Calculated properties

[PBEsol on rescaled r2SCAN geometries] AlPt (space group P2₁3, cubic), suspended (100)-oriented film, 0.98 nm in thickness,, 8 atomic layers, both surfaces Al/Pt-terminated and cut 0.92 Å above the next Al/Pt plane, T = 300 K, transport along the higher-conductivity in-plane <100> direction (remark: not checked against measurements): ballistic-limit G/W (chemical potential shift Δμ = -0.2 eV) = 4.52 G₀/nm, ballistic-limit G/W (chemical potential shift Δμ = -0.1 eV) = 5.07 G₀/nm, ballistic-limit G/W (chemical potential shift Δμ = +0.1 eV) = 5.24 G₀/nm, ballistic-limit G/W (chemical potential shift Δμ = +0.2 eV) = 4.15 G₀/nm
[transition-state theory on r2SCAN+rVV10] clean (0001) surface of ruthenium, reaction Hf(OtBu)4 → C16H35HfO4* + H* (by C-H scission; Hf(OtBu)4 = tetrakis(tert-butoxo)hafnium) at a full inhibitor layer of acetic acid (bound by AcOH → C2H3O2* + ½ H2; 7.6 per nm²), less one molecule per cell,, 10 Pa gas pressure, 1.57 nm² cell (remark: not checked against measurements; assumes that the H is carried off; with estimated vibrations): lg(r_net / s⁻¹) per site, competing pathways excluded, T = 150 °C = -17.0, lg(r_net / s⁻¹) per site, competing pathways excluded, T = 250 °C = -14.9, lg(r_net / s⁻¹) per site, competing pathways excluded, T = 350 °C = -13.4
[PBE0-D3(BJ)//ωB97X-D3(BJ)] InCl₃⁻ + InCl₃ product channel of electron attachment to [InCl₃]2 in the gas phase (remark: not checked against measurements): thermochemical threshold at 0 K = -1.17 eV
[rev-vdW-DF2] Q³ α-cristobalite SiO₂(101) surface (4.9 SiOH nm⁻²), band of the antisymmetric Mo-Cl stretch of Cl bonded to Mo (one mode per cell) at the reacting site after the step O-MoCl4* + H2O → O-MoCl3(OH)* + HCl (earlier: MoCl5 binds at O-H and loses Cl as HCl), 1.6 nm² supercell (remark: not checked against measurements; the product may have lower forms; less sure, as it couples to atoms that were held): IR band intensity per simulation cell (electric field along the surface normal) = 3.6 km/mol